Calculated properties

crystal  case  theory  remark  result
silanol-terminated SiO2 (α-cristobalite, (101) face) with 4.9 single ≡Si–OH sites per nm²  C atom (in C9H22O4V; bonded to H, O and 2 C; one of 3 alike) of the adsorbed product of the step O-H* + VO(OiPr)3 → O-V(OH)(OiPr)3*, θ = 0.61 nm⁻²  r2SCAN on r2SCAN+rVV10 geometries  the product may have lower forms  ground-state QTAIM charge of C 0.44 e; QTAIM charge of C in the presence of the core hole, including the hole's charge -0.57 e; core-hole-induced increase in the adsorbate's Bader electron count (overestimates CT) 0.12; full span of initial-state C 1s XPS shifts within the set of like atoms (highest − lowest) 0.25 eV
hydroxylated m-HfO2(-111) with terminal and bridging OH coverages of 2.3 and 2.3 nm⁻²  C atom (in C5CrO5; bonded to O and Cr; C-O 1.15 Å, C-Cr 1.84 Å) of the adsorbed product of the step Cr(CO)6 → Cr(CO)5* + CO, θ = 0.76 nm⁻²  r2SCAN on r2SCAN+rVV10 geometries  the product may have lower forms; less sure, as electrons probably drifted into a level that the hole pulls down  QTAIM charge of C in the presence of the core hole, including the hole's charge 0.32 e; core-hole-induced increase in the adsorbate's Bader electron count (overestimates CT) 0.16